DFT results

β-Si3N4(0001) with 6.0 OH and 6.0 NH per nm², HfI4 adsorbed, 1.50 nm² cell
functional: HSE06-D3(BJ)//r²SCAN+rVV10
remark: not checked against measurements; includes a surface proton's move; the slab has a lower form
molecular adsorption energy (negative if bound): -2.00 eV

gas-phase elimination of atomic fluorine from HfF2⁺ yielding HfF⁺
functional: ωB97M-V//ωB97X-D3(BJ)
remark: not checked against measurements; spin-contaminated
dissociation energy D_0: 6.08 eV

an isolated pair of neutral As and Rh atoms, lowest electronic state found, head-on collision, by centre-of-mass energy
functional: scalar-relativistic CCSD(T)
remark: not checked against measurements
distance of closest approach at 1 eV: 1.711 angstrom
distance of closest approach at 3 eV: 1.651 angstrom
distance of closest approach at 10 eV: 1.518 angstrom
distance of closest approach at 30 eV: 1.338 angstrom
distance of closest approach at 100 eV: 1.105 angstrom
distance of closest approach at 300 eV: 0.872 angstrom

amorphous Al2O3 with 7.2 OH per nm², W(CO)6 adsorbed, 1.11 nm² cell
functional: r²SCAN+rVV10
remark: includes a surface proton's move; one patch of a glass that a learned potential made; the slab has a lower form
nearest-neighbour distance from the molecule's O to surface H: 2.07 angstrom
q_Bader of the adsorbed molecule: -0.04 e

4H-SiC [#186], native silicon interstitial, 4H polytype, charge +3, spin 1/2, about C3v symmetry, nucleus: C with 4 Si at 1.89 to 1.91 Å, 2.68 Å from the atom with the most spin, mean of 3 alike
functional: HSE
remark: this charge is never the stable one
carbon-13 contact hyperfine coupling: 20.5 MHz
dipolar part of the ¹³C hyperfine interaction, (A∥ − A_iso)/2: 3.99 MHz
net spin within the atom's Voronoi cell: 0.044 electrons
s-projected spin magnetization within the atom's PAW sphere: 0.004 electrons
integrated p spin density inside the atomic PAW sphere: 0.018 electrons

gaseous WF5(NiPr2)
functional: PBE0-D3(BJ)
shortest W-F distance, centre to ligand: 1.850 angstrom
longest tungsten-fluorine distance from centre to ligand: 1.878 angstrom
d_W-N (central atom-ligand bond): 1.920 angstrom
q(W) of the central atom, IAO: 2.30 e
Bader partial charge on the W centre: 3.37 e

Si-terminated C54-TiSi2(111) with one Ti atom 1.8 Å below the surface replaced by Pt, indices refer to a cell with a < b < c
functional: RPBE on rescaled rev-vdW-DF2 geometries
remark: the same calculation in rev-vdW-DF2 missed its lab check on pure metals; the clean surface is partly reconstructed
E_f(Pt_Ti) with respect to solid Pt and Ti: 0.99 eV
solute segregation energy (zero at the corresponding site 4.7 Å deep, negative where this site is more stable): -0.34 eV

gas-phase dissociative electron attachment e⁻ + BH(NEt2) → BH + NEt2⁻
functional: B2GP-PLYP-D3(BJ)//ωB97X-D3(BJ)
remark: not checked against measurements
thermochemical threshold Eth(0 K): 4.03 eV

Hf-doped wurtzite AlN with Hf on 6.25% of cation sites and charge-compensating vacancies on 2.08% of cation sites, (0001) film, -2% biaxial strain, one Al44Hf3N48 SQS
functional: r²SCAN+rVV10
average effective coordination number of Al: 4.0
average bond distance of Al to its bonded neighbors: 1.874 angstrom
average effective coordination number of Hf: 4.1
average bond distance of Hf to its bonded neighbors: 2.032 angstrom
average effective coordination number of N: 3.9
average bond distance of N to its bonded neighbors: 1.880 angstrom

amorphous InGaZnO4 generated with a cooling rate of 3 K/ps, Zn atom (bonded to 5 O at 1.95 to 2.38 Å), pristine, quenched model 2
functional: LAK on r²SCAN geometries
remark: such values missed their lab check; a learned potential made the glass
⁶⁷Zn quadrupolar coupling constant C_Q: -26.4 MHz

polar o-ZrO2 with 18.8% of the cations replaced by Al and 4.69% of the O sites left vacant as compensation, zero stress, single Zr26Al6O61 SQS, single domain, axis 1 ∥ long axis, axis 3 ∥ P (fluorite reference)
functional: GGA-PBEsol
remark: not checked against measurements; the polar phase is strongly distorted; functionals disagree widely
piezoelectric coefficient e33: -1.29 C m⁻²

O vacancy near the interface of a-Al2O3 on In2O3(001) in the bixbyite (Ia-3) structure, 0.1 Å into the bixbyite In2O3 from interface 2, total charge 0, reaction: the O vacancy + H2 → 2 H on its cations
functional: r²SCAN
remark: one path at one site in one model; may include a change elsewhere in the stack; not checked against measurements
reaction energy: -0.75 eV

loss of Cl⁻ from ZrF2Cl on gas-phase electron attachment to leave neutral ZrF2
functional: CCSD(T)//ωB97X-D3(BJ)
remark: not checked against measurements; a ground state's spin is unsure
thermochemical threshold Eth(0 K): 1.87 eV

HCl-modified hydroxylated α-cristobalite SiO2(101), starting from 4.9 single silanols per nm² and adsorbing 4.9 HCl per nm², surface unit cell of 1.63 nm²
functional: r²SCAN+rVV10
shift of the vacuum level from the unmodified surface, relative to the potential deep in the slab: 1.02 eV

surface-bound SiH on the (111) facet of rhodium, 1.01 nm² surface supercell
functional: rev-vdW-DF2
work function for an areal density of 1.0 adsorbates per nm²: 5.24 eV
Δq_Bader per adsorbate (mean, negative for electron gain) at 1.0 nm⁻²: 0.89 e
work function for an areal density of 4.0 adsorbates per nm²: 4.73 eV
Δq_Bader per adsorbate (mean, negative for electron gain) at 4.0 nm⁻²: 0.87 e
work function for an areal density of 6.0 adsorbates per nm²: 4.46 eV
Δq_Bader per adsorbate (mean, negative for electron gain) at 6.0 nm⁻²: 0.86 e

the gas-phase reaction HfCp2Cl2 + SiH(OSiH3)3 → HfHCp2Cl + SiCl(OSiH3)3, second reactant: a molecular model of a hydride; surface modeled: silica
functional: ωB97M-V//ωB97X-D3(BJ)
Eckart tunnelling factor κ at 100 °C for the highest TS: 1
Eckart tunnelling factor κ at 200 °C for the highest TS: 1
Eckart tunnelling factor κ at 300 °C for the highest TS: 1
Eckart tunnelling factor κ at 400 °C for the highest TS: 1

bare NiSi(010), in the setting Pnma, whose b is the shortest axis, reaction BuSH → SBu* + H* (by S-H scission; BuSH = butanethiol), 1.13 nm² cell
functional: r²SCAN+rVV10
remark: the slab has a lower form
Bader charge of the reacting S atom at the transition state: -0.36 e
Bader charge of the reacting H atom at the transition state: 0.09 e

Si-doped Rh(111)/bilayer graphene coincidence interface, 0.81 nm² per solute atom, 13:16 coincidence of surface unit cells, 13.9° in-plane rotation, strain in graphene of -1.6% and -1.6%
functional: rev-vdW-DF2
remark: the same calculation in r2SCAN missed its lab check; an idealized interface, with no sites tried inside the graphene
Rice-Wang strengthening energy per solute atom (negative if embrittling) with the solute on the graphene fracture surface: 5.74 eV

gaseous MoCp(OMe)⁺, quartet, cation of: (cyclopentadienyl)(methoxo)molybdenum
functional: ωB97X-D3(BJ)
ZPE correction: 3.480 eV

free pair of neutral gallium and tin atoms, lowest electronic state found, relative to the separated-atom limit
functional: scalar-relativistic PBE0
remark: not checked against measurements
interaction energy ΔE_int at 0.3 Å: 9480.3 eV
interaction energy ΔE_int at 0.35 Å: 6360.7 eV
interaction energy ΔE_int at 0.4 Å: 4477.3 eV
interaction energy ΔE_int at 0.45 Å: 3188.0 eV
interaction energy ΔE_int at 0.5 Å: 2267.3 eV
interaction energy ΔE_int at 0.6 Å: 1232.7 eV

diamond-cubic Ge [Fd-3m], interstitial Li, at the measured lattice, charge +1, atom: Ge with 4 Ge at 2.44 to 2.50 Å and 1 Li at 2.53 Å, 2.5 Å from the defect
functional: HSE06 ΔSCF on r²SCAN geometries
remark: such values missed their lab check; one k-point can split like atoms by about 0.3 eV
Ge 2p core-level binding energy shift from the defect-free crystal: 0.34 eV

H–Si(100)(2×1) with one Si–H bond per dimer atom, O atom (in C5H13AlO; bonded to C and Al, and to Si of the surface) of reacted AlMe2(OiPr) (inserted into a surface Si-Si bond), coverage 0.85 × 10¹⁴ cm⁻²
functional: HSE06 ΔSCF on r²SCAN+rVV10 geometries
remark: its lab check passed, but had no case like this; other products may be lower
O 1s binding energy (referenced to the vacuum level of the adsorbate-free surface, calibrated to one measured line): 537.61 eV

bare Ru(0001), ordered monolayer of the alkyne C20H38 (R-C≡CH → RCC* + ½ H2, R = octadecyl)
functional: r²SCAN+rVV10 on rev-vdW-DF2 geometries
remark: not checked against measurements; a small difference, which magnifies errors
incremental reaction energy per added molecule (3.97 → 4.54 nm⁻², negative if exothermic): -3.3 eV
incremental reaction energy per added molecule (4.54 → 5.29 nm⁻², negative if exothermic): -3.1 eV

amorphous GaZnO_x (Ga/Zn = 1/2), Zn atom (bonded to 4 O; to 5 O without the defect; 3.00 Å from the defect) at an O vacancy holding two H (charge 0; as two H on metals; the missing O was bonded to 1 Ga and 3 Zn; nearest metals Zn at 1.6 Å, Ga at 1.9 Å, Zn at 1.9 Å, Zn at 3.0 Å and Zn at 3.2 Å)
functional: r²SCAN
remark: not checked against measurements; a learned potential made the glass; with the core hole its sign may differ
Zn 1s BE shift (initial state only) vs. mean Zn BE of the defect-free film: -0.35 eV
initial-state contribution to the Zn 1s binding energy shift, referenced to the same atom with no defect present: 0.17 eV

AlN(10-10) with Al-NH2 and N-H surface groups, one on each top Al and N atom, reaction N-AlMe2* + NH3 → N-AlMe(NH2)* + CH4 (co-reactant's ligand exchange; following N-H* + AlMe3 → N-AlMe2* + CH4; the grafted Al is bonded to one N and one NH2 of the surface), surface cell area 0.93 nm²
functional: RPBE//r²SCAN+rVV10
remark: not checked against measurements
adsorption energy before reaction (negative if bound): 0.02 eV
net reaction energy including product desorption, from separated reactants to separated products: -0.96 eV
reaction energy from separated reactants to separated products, best site found: -1.06 eV
E_rxn with the gaseous product still adsorbed, relative to the separated reactants: -0.82 eV
E_des of the gaseous product: -0.14 eV

Si-O hydrolysis of Si(OH)3-OZr(OH)3 (Zr silicate cluster) aided by H3PO4(aq), 3 additional explicit water molecules, 1 M etchant, associative mechanism
functional: ωB97M-V/C-PCM//B3LYP-D4
remark: this method missed its lab check; in ωB97M-V/SMD it lies below a neighboring minimum, so is no barrier from that side; includes the metal's uptake of water; the metal may hold too few waters; forms with a further bridge, which can be much lower, were left out
G_rel of the 2nd TS (H transfer, 25 °C, reference: reactants at infinite separation): -5.5 kJ/mol

tungsten at the Σ9 (221)[1-10] symmetric tilt grain boundary in bcc molybdenum, substitutional at a Mo site 3.3 Å from the GB plane, one solute per 0.89 nm²
functional: r²SCAN
remark: this method missed its lab check
solute binding energy relative to a substitutional site in bulk Mo, negative if bound: 0.04 eV

gaseous SeHEt⁺, doublet, cation of: ethylhydridoselenium
functional: ωB97X-D3(BJ)
Hirshfeld partial charge on selenium: 0.59 e
Hirshfeld (stockholder) charge of the terminal H directly attached to the central Se: 0.12 e
ethyl ligand charge (Hirshfeld): 0.29 e
Hirshfeld spin population on the Se atom: 0.89
Hirshfeld spin population on the terminal H atom bonded to the central Se: 0.02
Hirshfeld spin density on the ethyl group: 0.09

the aqueous equilibrium [IrCl(H2O)5]²⁺ ⇌ [IrCl(OH)(H2O)4]⁺ + H⁺
functional: ωB97M-V/SMD//B3LYP-D4 with no outer waters and a literature proton hydration energy
remark: this method missed its lab check; the method's mean absolute error on like measurements is 4.1 log units; a structure keeps a stray imaginary mode
acid dissociation constant (pKa) at 25 °C: -0.9
standard Gibbs free energy of reaction at 25 °C: -5.1 kJ/mol

amorphous In-Ga-Zn oxide (In:Ga:Zn = 3:1:1), O atom (neighbours In at 2.13 Å (which has 5 O), Ga at 2.16 Å (5 O), In at 2.22 Å (5 O), In at 2.27 Å (5 O)), defect-free, quenched sample 2
functional: HSE06 ΔSCF on r²SCAN geometries
remark: not checked against measurements; a learned potential made the glass
core-electron binding energy shift ΔCEBE of O 1s from the O mean in the defect-free film: 0.06 eV

monoclinic HfO2 [#14], copper-on-hafnium substitution, charge +1, spin 1, about C1 symmetry, nucleus: Cu with 4 O at 1.80 to 1.84 Å, part of the defect, 1.84 Å from the atom with the most spin
functional: r²SCAN on HSE06 geometries
remark: not checked against measurements; a lower, rearranged state exists; the ground state is unsure
⁶³Cu quadrupole coupling constant CQ: 77.9 MHz

bare TiN(100) surface, ZrCl4 adsorbed, A = 1.16 nm², P = 10 Pa
functional: transition-state theory on r²SCAN+rVV10
remark: not checked against measurements
log₁₀ of the equilibrium fractional surface coverage of the undissociated molecule at 250 °C, reactions excluded: 0.0